PET-OMat-S (machine-learned potential) run on tetragonal Al3PAs2 in I-4m2 finished: bulk modulus = 72 GPa
PW91 run on orthorhombic NbW2Si6 in C222, [100] axis strained uniaxially by +2% finished: computed energy gap = 0.00 eV
DFT-PBE run on trigonal PbSiC2 in P3m1 finished: orientationally averaged effective hole mass (harmonic average) = 0.316 m_0
PBE+U run on tetragonal FeSb2F12 in I-42d finished: volume = 16.7 Å³/atom
DFT (LDA) run on rhombohedral SnGe in R-3m, (0001)-plane biaxial strain: -1.5% finished: total energy per atom referenced to zero strain = 4.704 meV per atom, half-trace of the in-plane stress tensor (compression negative) = -1.869 GPa
DFT-PBE run on RuCoSi4 in P4/mmm, at 8 GPa finished: volume = 13.3 Å³/atom
rigid-ion Morse (force field) run on rutile GeO2, under biaxial strain of +3% in the (001) plane, other dimensions fixed finished: total energy per atom referenced to zero strain = 28.46 meV per atom, half-trace of the in-plane stress tensor (compression negative) = 14.56 GPa
DFT (LDA) run on tetragonal ZrWO5 in I4mm, same cell size and shape as TiWO5 finished: average nearest-neighbor distance = 1.804 Å, mean bond length between the Zr site and its 5 nearest neighbours = 1.920 Å
MACE-MPA-0 (machine-learned potential) run on rhombohedral Li2NbOsS6 in R-3 finished: lowest zone-center optical phonon frequency (negative if imaginary) = -93.68 cm-1
MACE-MPA-0 (machine-learned potential) run on monoclinic Fe3MnPt3Ni in P2/m finished: volume = 13.7 Å³/atom
PET-OMAD-S (machine-learned potential) run on orthorhombic ZrTiSi2 in Pmmm finished: heat of formation = -0.60 eV per atom
GFN1-xTB (tight binding) run on hexagonal BN in P-6m2, (0001)-plane biaxial strain: -1% (remark: doubtful) finished: effective mass of electrons = 1.52 m_0